When a neutral Hg-on-Te antisite defect (site 4 of 5) in trigonal Cd4Hg2STe5 in P3m1, #156 (vs. pure elements, 36 atoms/cell) is calculated with WC (remark: doubtful: it includes the strain energy of another functional's geometry), the ΔEf is 3.13 eV.

When the neutral Al vacancy (site 1 of 3) in monoclinic Al3BP4 in Cm, #8 (vs. pure elements, 32 atoms/cell) is calculated with PET-OMat-S (machine-learned potential) (remark: doubtful: the cell, or its vacuum, may be too small for this result), the ΔEf is 2.92 eV.

When the neutral Ga vacancy in wurtzite GaN (Ga-rich limit, 36-atom supercell) is calculated with PET-OMat-S+D3(BJ) (machine-learned potential), the ΔEf is 7.69 eV.

When the neutral In vacancy in cubic GaIn3N4 in P-43m, #215 (vs. pure elements, 32 atoms/cell) is calculated with DFT (PBEsol) (remark: doubtful: it includes the strain energy of another functional's geometry), the ΔEf is 6.03 eV.

When the neutral Se vacancy in tiemannite (HgSe) (Hg-rich limit, 32-atom supercell) is calculated with DFT (PBEsol), the ΔEf is 1.16 eV.

When the neutral B vacancy in cristobalite-type BPO4 in I-4, #82 (vs. pure elements, 48 atoms/cell) is calculated with DFT (PBE), the ΔEf is 11.21 eV.

When the neutral O vacancy in spinel CdIn2O4 in Fd-3m, #227 (vs. pure elements, 28 atoms/cell) is calculated with AM05 (remark: doubtful: it includes the strain energy of another functional's geometry), the ΔEf is 3.67 eV.

When the neutral Lu vacancy in AlB2-type LuSi2 (Si-rich limit, 36-atom supercell) is calculated with MACE-MPA-0 (machine-learned potential), the ΔEf is 1.40 eV.

When the neutral Zr vacancy in monoclinic HfZr2SnS8 in C2/m, #12 (vs. pure elements, 24 atoms/cell) is calculated with MACE-MPA-0 (machine-learned potential), the ΔEf is 6.28 eV.

When the neutral Si vacancy (next to 2 Co, 4 Ni and 2 Si) in orthorhombic CoNiSi2 in Pmc21, #26 (vs. pure elements, 32 atoms/cell) is calculated with DFT (PBEsol), the ΔEf is 3.33 eV.

We ran MACE-MPA-0+D3(BJ) (machine-learned potential) on neutral Li at an interstitial site in wurtzite MgO in P63mc, #186 (O-rich limit, 48-atom supercell) and found that its ΔEf is -0.04 eV.

When the neutral W vacancy (site 1 of 2) in trigonal Nb3W2C2N3 in P3m1, #156 (vs. pure elements, 40 atoms/cell) is calculated with vdW-DF (remark: doubtful: it includes the strain energy of another functional's geometry), the ΔEf is 4.50 eV.

When the neutral Bi vacancy (7-fold site) in hexagonal Sc2GaBi3 in P-6m2, #187 (vs. pure elements, 24 atoms/cell) is calculated with DFT (PBE), the ΔEf is 0.93 eV.

We ran DFT (LDA) on a neutral Ga vacancy (site 1 of 3) in In3Ga5As8 in Amm2 (32-atom cell, from the pure elements) and found that its ΔEf is 3.04 eV.

When the neutral Al vacancy (site 4 of 5) in trigonal GaAl5N4As2 in P3m1, #156 (vs. pure elements, 36 atoms/cell) is calculated with PET-OMat-S (machine-learned potential), the ΔEf is 2.72 eV.

We ran MACE-MPA-0 (machine-learned potential) on a neutral N-on-C antisite defect in rhombohedral Ti3NbCN3 in R3m, #160 (vs. pure elements, 32 atoms/cell) and found that its ΔEf is -1.41 eV.